DFT results

An O atom (bonded to 1 In, 1 Ga and 1 Zn at 1.82 to 2.08 Å) (the lower in coupling of 2 such) in amorphous In-Ga-Zn oxide (In:Ga:Zn = 2:1:1) (defect-free, quenched sample 2) was studied in r2SCAN with semicore states (remark: such values missed their lab check; a learned potential made the glass; the sign means little, as η is near 1), where its ¹⁷O C_Q equals -5.12 MHz.
Within r2SCAN meta-GGA, a Cu-on-Mo substitution (CuMo) in MoSi$_2$ (I4/mmm) (remark: not checked against measurements; may not be converged with the cell's size) is found to have a heat of solution of copper (references: bulk Cu and bulk Mo) of 3.47 eV.
Within r2SCAN meta-GGA, an added K atom in a-WN (relaxed from the largest voids, mean over sites) (remark: a learned potential made the glass) is found to have a K Bader charge in the transition state for the lowest-barrier migration hop of 0.69 e, a V$_{Bader}$(K) at the lowest-barrier saddle point of 14.2 Å3, an on-site magnetic moment of potassium at the saddle point of the lowest-activation-energy hop of 0.0 Bohr magnetons and a d$_{NN}$(K) at the saddle point of the lowest-barrier hop of 2.36 Å.
An O atom (neighbours Ga at 1.90 Å (which has 4 O), Ga at 1.94 Å (5 O), Zn at 2.12 Å (5 O), In at 2.17 Å (6 O)) in low-density a-InGaZnO$_4$ (ρ = 5.53 g/cm³) (defect-free, quenched sample 5) was studied in HSE06 ΔSCF on r2SCAN geometries (remark: not checked against measurements; a learned potential made the glass), where its O 1s core-level binding energy shift relative to the O average in the defect-free film equals 0.11 eV.
(tert-butylimido)tris(dimethylamido)tantalum adsorbed on a full inhibitor layer of (dimethylamino)trimethylsilane (bound by SiMe3(NMe2) → SiC5H14N* + ½ H2; 2.0 per nm²) on bare (110) face of tungsten (1.48 nm² cell) was studied in optB88-vdW//r2SCAN+rVV10 (remark: not checked against measurements), where its molecular adsorption energy, E(surface + molecule) − E(surface) − E(molecule) equals -0.97 eV.
The etch step (*NH)2(*O)SiF + HF(g) → (*NH)2SiF2 + *OH (HF breaking the Si-O back bond) on a-Si$_2$N$_2$O (1.7 NH$_2$ nm⁻², 3.4 OH nm⁻², 3.4 NH nm⁻²) (at the Si that starts bonded to F at 1.59, O at 1.64, N at 1.69 and N at 1.71 Å, whose 1.64 Å bond breaks, 1.18 nm² cell) was studied in transition-state theory on rev-vdW-DF2//r2SCAN+rVV10 (remark: r2SCAN+rVV10 missed its lab check on barriers; its edge-sharing tetrahedra may be unusually reactive; one patch of a glass that a learned potential made; one site of one small amorphous model; the surface is metastable, as it has a lower form), where its log10 reaction rate (s⁻¹ per free site, from gas, 1 Torr, 25 °C) equals -12.2, its log10 reaction rate (s⁻¹ per free site, from gas, 1 Torr, 250 °C) equals -5.8, its log10 reaction rate (s⁻¹ per free site, from gas, 1 Torr, 600 °C) equals -2.4, its log10 of the rate constant in s⁻¹ for reaction from the adsorbed state at 25 °C equals -8.8, its log10 of the rate constant in s⁻¹ for reaction from the adsorbed state at 250 °C equals 0.1 and its log10 of the rate constant in s⁻¹ for reaction from the adsorbed state at 600 °C equals 4.9.
The etch step (*Ge)3GeH + CF2(g) → (*Ge)2GeH-CF2-*Ge (CF2 inserting into the Ge-Ge back bond) on slab of Ge(111) whose top-layer atoms are each capped with one H (1.25 nm² cell) was studied in rev-vdW-DF2//r2SCAN+rVV10 (remark: r2SCAN+rVV10 missed its lab check on barriers), where its energy barrier from the adsorbed reactants to the transition state equals 0.53 eV, its energy of the transition state with respect to the infinitely separated reactants equals 0.39 eV, its activation energy of the reverse reaction equals 1.22 eV and its overall energy barrier (largest rise from any state to a later one) equals 0.53 eV.
the Σ37 (743)[-111] symmetric tilt grain boundary in bcc Mo was studied in r2SCAN + Landauer transport (remark: this method missed its lab check; may not be converged), where its Sharvin-corrected specific resistance equals 0.740 fΩ m², its mean electron reflectivity equals 46.9 % and its Landauer conductance per unit area equals 0.6343 ×10¹⁵ S/m².
Within PBE0-D3(BJ)//ωB97X-D3(BJ), the gas-phase dissociative electron attachment e⁻ + EtCHO → C2H5⁻ + HCO (parent molecule: propanal) (remark: not checked against measurements) is found to have a minimum energy thermochemically required for the reaction at 0 K of 3.86 eV.
Within r2SCAN+rVV10, rutile TiO2 with 2 Bi for Ti and 1 O vacancy in 12 formula units (lowest arrangement found, stress-free, space group Pm) (remark: not checked against measurements; the rutile cell is partly reconstructed; the rutile cell can't hold a distortion that may lower it; its symmetry isn't settled) is found to have a normalised weight w_O at the valence band edge of 0.67, a normalised weight w_Bi at the valence band edge of 0.23, a normalised weight w_Ti at the valence band edge of 0.10, a relative contribution of Ti orbitals to the CB edge of 0.89 and a relative contribution of O orbitals to the CB edge of 0.08.
Within r2SCAN+rVV10//rev-vdW-DF2, Ru(cymene)(chd) adsorbed on Ru(10-15) (chd: 1,3-cyclohexadiene, cymene: p-cymene) (remark: the same calculation in rev-vdW-DF2 missed its lab check on binding energies) is found to have a harmonic Gibbs free energy of adsorption at 10 Pa and 200 °C of -5.02 eV, a harmonic Gibbs free energy of adsorption at 10 Pa and 300 °C of -4.70 eV and a harmonic Gibbs free energy of adsorption at 10 Pa and 400 °C of -4.39 eV.
the S + Cl system (two neutral atoms in free space) (lowest electronic state found, the interaction energy over the bare nuclei's repulsion) was studied in scalar-relativistic r2SCAN (remark: not checked against measurements), where its Coulomb screening function at an internuclear distance of 0.45 Å equals 0.104, its Coulomb screening function at an internuclear distance of 0.5 Å equals 0.0861, its Coulomb screening function at an internuclear distance of 0.6 Å equals 0.0617, its Coulomb screening function at an internuclear distance of 0.7 Å equals 0.0466, its Coulomb screening function at an internuclear distance of 0.8 Å equals 0.0358 and its Coulomb screening function at an internuclear distance of 0.9 Å equals 0.0269.
Within r2SCAN-D4//ωB97X-D3(BJ), the gas-phase dissociative electron attachment e⁻ + AlMe2(vinyl) → AlMe(vinyl) + CH3⁻ (remark: not checked against measurements) is found to have a minimum energy thermochemically required for the reaction at 0 K of 3.41 eV.
Within LAK + a wind-force scattering model, the exchange of a solute Ge atom with a neighboring Cu vacancy in Cu (Fm$\bar{3}$m) (2.53 Å jump with fractional vector 0, 0.5, 0.5) (remark: the same calculation in r2SCAN missed its lab check) is found to have an electromigration wind-force coefficient K, Z*$_{wind}$ × ρ, with j parallel to the jump vector (negative = force in the direction of electron flow) of -360 micro-ohm cm.
the reaction TiCpCl3* + AlH2* → TiCpCl2* + AlH2Cl* on Al-terminated Al3Ti(110) was studied in optB88-vdW//rev-vdW-DF2 (remark: this method puts whole depositions too far uphill), where its reaction energy with each species adsorbed separately equals -1.06 eV.
An F atom (bonded to Si of the surface; one of 2 alike) of reacted F2 (split into 2 × F (on Si)) on Si$_{0.5}$Ge$_{0.5}$(100)-(2×1):H with one H per dimer atom (coverage 0.82 per nm²) was studied in HSE06 ΔSCF on r2SCAN+rVV10 geometries (remark: one random arrangement of the alloy; other products may be lower), where its F 1s XPS binding energy referred to the vacuum level of the surface before adsorption and calibrated to a single measured peak equals 690.61 eV.
gaseous AsH(iPr) (name: hydrido(isopropyl)arsenic) was studied in ωB97M-V//ωB97X-D3(BJ), where its As 4p character of the orbital vacated on vertical ionization equals 95 % and its r$_{rms}$ (ionized orbital, vertical ionization) equals 1.6 Å.
LaIr$_4$B$_4$ (P4$_2$/n) (r2SCAN structure) was studied in r2SCAN with spin–orbit coupling + Boltzmann transport with a constant mean free path (remark: not checked against measurements), where its orbital MR (B ⊥ I, Bλ = 100 T nm, three-axis average) equals 1.8 %, its orbital MR (B ⊥ I, Bλ = 1000 T nm, three-axis average) equals 47 %, its orbital LMR at B × MFP = 100 T nm (mean of three axes) equals 0.96 % and its orbital LMR at B × MFP = 1000 T nm (mean of three axes) equals 29 %.
Within r2SCAN+rVV10, a Si dangling bond (backed by two Si and one O) near the interface of HfO2/SiO2 on Si(001) (0.6 Å into the Si from interface 1, the upper (001) face of Si against SiO2, total charge 0, reaction: Si-H + NH3 → Si-NH2 + H2) (remark: one path at one site in one model; an end point may not be fully relaxed; not checked against measurements) is found to have a reactant-state energy measured from the neutral passivated site and a gas-phase NH$_3$ molecule at infinite separation of 0.15 eV, a transition-state energy E$_{TS}$ referenced to the isolated neutral passivated dangling bond and NH$_3$(g) of 1.53 eV and a final-state energy relative to the isolated neutral passivated site and gas-phase NH$_3$ of 0.07 eV.
A Hf-site vacancy (VHf) in hafnon (HfSiO$_4$) (charge -2) was studied in r2SCAN meta-GGA, where its Bader charge on a single O atom at 1.9 Å from the defect centre equals -0.78 e, its mean Bader charge on 3 O atoms at 2.2 Å from the defect centre equals -1.44 e, its Bader charge on a single O atom at 2.3 Å from the defect centre equals -0.85 e, its Bader charge on a single O atom at 2.4 Å from the defect centre equals -1.44 e, its Bader charge on a single O atom at 2.5 Å from the defect centre equals -1.45 e and its Bader charge on a single O atom at 2.6 Å from the defect centre equals -1.46 e.
Within r2SCAN+rVV10, a free-standing (110)-cut membrane of rutile-structured TiO$_2$ (P42/mnm) comprising 4 cationic layers (2×1 cell, with 1 H2O taken up on each face per 38 Å² cell) (remark: not checked against measurements) is found to have a separation of cation layers 1 and 2 (layer 1 outermost, mean of the two faces) of 3.247 Å and a separation of cation layers 2 and 3 (layer 1 outermost, mean of the two faces) of 3.331 Å.
Within RPBE//r2SCAN+rVV10, the reaction Cl* + H* → HCl(g) (recombinative desorption; both atoms leave one Si atom) with both atoms from the first of two neighbouring top atoms that aren't dimerised (SiH-Cl and SiH-H) on otherwise H-covered silicon(001)-2×1, strained by +3.0% in-plane (2.51 nm² cell) (remark: r2SCAN+rVV10 missed its lab check on barriers) is found to have a reaction barrier of 2.39 eV and an activation energy of the reverse reaction starting from the adsorbed products of 0.45 eV.
Within PBE0-D3(BJ)/SMD//B3LYP-D4, the splitting of the Si–Si bond of the SiGe model cluster Si(GeH$_3$)$_2$(OH)-SiH$_3$ in water with OH⁻ as the etching species (3 further explicit waters, etchant at 1 mol/L, associative path) (remark: this method missed its lab check) is found to have a Gibbs free energy barrier at 25 °C (largest rise from the reactants or any preceding minimum) of 63.6 kJ/mol and a base-10 logarithm of the per-bond Eyring rate in s⁻¹ at 25 °C and an etchant concentration of 1 mol L⁻¹ of 1.7.
gaseous GeCl4 (name: germanium tetrachloride) was studied in ωB97M-V without VV10//ωB97X-D3(BJ), where its μ equals 0.01 D.
The reaction C5H9O2* + H2O → tBuCOOH + OH* at a full inhibitor layer of pivalic acid (bound by tBuCOOH + NH2* → C5H9O2* + NH3; 3.4 per nm²) on amorphous Si$_3$N$_4$ with 4.3×10¹⁴ cm⁻² NH$_2$ and 4.3×10¹⁴ cm⁻² NH (1.16 nm² cell, gas at 10 Pa) was studied in transition-state theory on optB88-vdW//r2SCAN+rVV10 (remark: r2SCAN+rVV10 missed its lab check on layers' densities and losses; its edge-sharing tetrahedra may be unusually reactive; one patch of a glass that a learned potential made; the slab has a lower form), where its E$_a$ for desorption of the gaseous product (Arrhenius, 250 °C) equals 1.05 eV and its log10 of the rate coefficient for desorption of the gaseous product in s⁻¹ at 250 °C equals 7.6.
the gas-phase reaction Al(CH3CH(CH3)O)(CH3)2 → Al(CH3)2 + CH3CH(CH3)O was studied in a collision-limit estimate on r2SCAN-D4//PBE0-D3(BJ) with Lindemann falloff (remark: not checked against measurements), where its log k upper limit (base 10, k in s⁻¹) at 300 °C and 100 Pa N$_2$ equals -23.3.
t-phase ZrO$_2$ (P42/nmc) with 12.5% B (cation-site basis) and 3.12% compensating O vacancies (O-site basis) (stress-free, one quasi-random Zr28B4O62 cell) was studied in r2SCAN+rVV10 (remark: this method missed its lab check; the polar phase is strongly distorted; the tetragonal cell is distorted, and is tetragonal only on average), where its relative energy (polar Pca2_1 phase = 0) equals 50.9 meV per formula unit.
Within HSE06 hybrid DFT, the Ta site occupied by Al in a stack of amorphous HfO$_2$ between two TaN(001) contacts with an extra 4.8 O per nm² (in the electrode's outer plane at interface 1, at a site bonded to 5 N + 1 O, 8.0×10¹³ per cm²) (remark: one site in one model; a hybrid's energy for a metal is a doubtful reference; not checked against measurements) is found to have a formation energy at the electrode's Fermi level (against fcc Al and bcc Ta) of -0.23 eV.
Within HSE06 on r2SCAN geometries, N-site-doped GaN (P63mc, [Si]/([Si]+[N]) = 6.25%, N_Si = 2.7×10²¹ cm⁻³) (periodic array of neutral dopants, at the undoped r2SCAN lattice, no spin-orbit coupling) (remark: not checked against measurements; the valence band edge is ill-defined) is found to have a shift due to doping of the lowest-energy majority-spin level arising from the splitting of the valence band maximum (VBM) of -0.164 eV, a spectral weight, lowest split VBM level (majority spin) of 65 %, a shift of the second-lowest majority-spin VBM-derived level upon doping of 1.880 eV and a majority-spin spectral weight carried by the second-lowest level arising from the splitting of the valence band maximum (VBM) of 20 %.
a single Ru atom adsorbed on Au(111) was studied in GGA-PBEsol (remark: the same calculation in r2SCAN+rVV10 missed its lab check on metal adatoms), where its adsorption energy relative to the free atom (negative = bound) equals -3.746 eV.
MgAlSi (Pnma) ((011) top surface, current in that plane and perpendicular to [100], single crystal with fully diffuse surfaces) was studied in r2SCAN + a Boltzmann size-effect model (remark: not checked against measurements; its bulk resistivity comes from a calculation that missed its lab check), where its resistivity at 295 K for a film thickness of 5 nm equals 23.7 micro-ohm cm, its resistivity at 295 K for a film thickness of 10 nm equals 17.0 micro-ohm cm and its resistivity at 295 K for a film thickness of 20 nm equals 13.3 micro-ohm cm.
Within B2GP-PLYP-D3(BJ)//ωB97X-D3(BJ), the process SrO(g) + e⁻ → Sr⁺(g) + O(g) + 2e⁻ (remark: not checked against measurements) is found to have a minimum energy thermochemically required for the reaction at 0 K of 9.88 eV.